At the G0W0@ωB97X-D3(BJ)//ωB97X-D3(BJ) level, gaseous SnCl4(PMe3) (name: tetrachloro(trimethylphosphine)tin) (remark: not checked against measurements) shows a binding energy of occupied level 14 (counted from the highest, with levels of like energy grouped) of 23.7 eV, a binding energy of occupied level 15 (counted from the highest, with levels of like energy grouped) of 24.2 eV, a binding energy of occupied level 16 (counted from the highest, with levels of like energy grouped) of 25.0 eV and a binding energy of occupied level 17 (counted from the highest, with levels of like energy grouped) of 25.6 eV.